We ran r²SCAN+rVV10 on ThTe2Cl2 (C2/m) and found that its average QTAIM atomic volume of Th is 21.1 Å³, its average QTAIM atomic volume of Te is 38.5 Å³ and its average QTAIM atomic volume of Cl is 30.2 Å³.
When Re2O5(SO4)2 (Pbcm, #57) is calculated with r²SCAN+rVV10, the shortest S–O distance is 1.41 Å and the shortest Re–O distance is 1.67 Å.
We ran r²SCAN+rVV10 on Sm3TiSb5 (P63/mcm) (remark: metallic, and in good metals electrons carry most of the heat) and found that its B/G ratio is 1.91, its vl is 3.95 km/s, its transverse wave speed cT is 2.19 km/s, its mean sound velocity vm is 2.44 km/s, its characteristic Debye temperature Θ is 246 K and its glass limit of κ_lat is 0.53 W/m·K.
When C9H8N2O (P21) is calculated with r²SCAN+rVV10, the electron mass 20° off the [10−1] direction is 3.8 m₀, the me*[010] is 5.5 m₀ and the electron mass 13° off the [101] direction is 13 m₀.
We ran r²SCAN+rVV10 on Rb2ZnSe2 (Ibam, #72) and found that its Zn NQCC (absolute value) is 3.30 MHz, its highest zero-field quadrupole resonance frequency of the Zn nuclei is 0.920 MHz, its EFG Vzz (Se) is -13.2 ×10²¹ V/m² and its quadrupole asymmetry parameter for selenium is 0.13.
When SrCd2ZnF8 (P-1, #2) is calculated with r²SCAN, the electron mass 11° off the [111] direction is 0.50 m₀ and the me* perpendicular to that axis is 0.48 m₀.
We ran r²SCAN+U on K3MgNp2O9 (P3m1) and found that its energy above the convex hull is 64 meV per atom and its ρ is 5.87 g cm⁻³.
When Ba4RhNBr2 (P2/m) is calculated with r²SCAN+rVV10, the shortest Ba–N distance is 2.76 Å, the shortest Ba–Rh distance is 2.96 Å and the shortest Ba–Br distance is 3.38 Å.
We ran r²SCAN+rVV10 on Y2Sb (P4/nmm, #129) and found that its Fermi-level DOS including spin-orbit effects is 0.62 per eV per atom.
We ran r²SCAN on Sr2Mg3In (R-3m, #166) and found that its Mg NQCC (absolute value) is 1.33 MHz, its highest zero-field quadrupole resonance frequency of the Mg nuclei is 0.383 MHz, its EFG Vzz (In) is 5.71 ×10²¹ V/m², its quadrupole asymmetry parameter for indium is 0.00, its In NQCC (absolute value) is 107 MHz and its highest zero-field quadrupole resonance frequency of the In nuclei is 17.8 MHz.
We ran r²SCAN on Y2Si(PO4)2(P2O7) (P21212) and found that its ρ is 3.02 g cm⁻³.
When Ca5Ga2Sn (I4/mcm, #140) is calculated with r²SCAN, the mean net atomic charge of Ca from Bader analysis is 1.30 e, the mean net atomic charge of Ga from Bader analysis is -1.90 e and the mean net atomic charge of Sn from Bader analysis is -2.72 e.
We ran r²SCAN on Ag2Sn2Bi (P4/mbm, #127) and found that its Fermi-level DOS including spin-orbit effects is 0.41 per eV per atom.
When Ti2C (Pbcn, #60) is calculated with r²SCAN, the Ti 3d contribution to N(EF) in states per eV per Ti atom is 0.84 and the C 2p contribution to N(EF) in states per eV per C atom is 0.081.
We ran r²SCAN+rVV10 on Sn2H3CPO3Cl2 (P-1, #2) and found that its EFG Vzz (C) is 0.53 ×10²¹ V/m², its quadrupole asymmetry parameter for carbon is 0.44, its EFG Vzz (P) is -3.95 ×10²¹ V/m² and its quadrupole asymmetry parameter for phosphorus is 0.41.
We ran r²SCAN+rVV10 on TlLuGeSe3 (P21/m) and found that its EFG Vzz (Ge) is -6.61 ×10²¹ V/m², its quadrupole asymmetry parameter for germanium is 0.31, its Ge NQCC (absolute value) is 31.3 MHz and its highest zero-field quadrupole resonance frequency of the Ge nuclei is 5.18 MHz.
When Ba3SbO6 (R-3, #148) is calculated with HSE06, the calculated energy gap is 0.51 eV.
When TlErTe2 (R-3m) is calculated with r²SCAN+rVV10, the B/G ratio is 1.63, the vl is 2.95 km/s, the transverse wave speed cT is 1.71 km/s, the mean sound velocity vm is 1.90 km/s, the characteristic Debye temperature Θ is 176 K and the glass limit of κ_lat is 0.34 W/m·K.
When V2W2Mo3 (C2/m) is calculated with r²SCAN, the Fermi-level DOS including spin-orbit effects is 0.48 per eV per atom.
We ran r²SCAN on La12Y6Sc (R-3, #148) and found that its dNN(Y–Y) is 3.56 Å, its dNN(La–La) is 3.63 Å and its shortest Y–Sc distance is 3.64 Å.
We ran r²SCAN on Sr2ZnSn3 (P6_3/mmc, #194) and found that its D(EF) is 0.073 per eV per atom.
We ran HSE06 on MgCdCr4O8 (F-43m, #216) and found that its largest magnitude of the magnetisation integrated over one Cr-centred atomic sphere is 2.47 μB.
When YBr (R-3m) is calculated with HSE06, the calculated energy gap is 0.75 eV.
We ran r²SCAN on TiNiPtIn (F-43m, #216) and found that its 5s-projected electron count per In site in the occupied bands is 1.2, its occupied In 5s band center relative to the Fermi level is -7.06 eV, its 5p-projected electron count per In site in the occupied bands is 2.6 and its occupied In 5p band center relative to the Fermi level is -3.84 eV.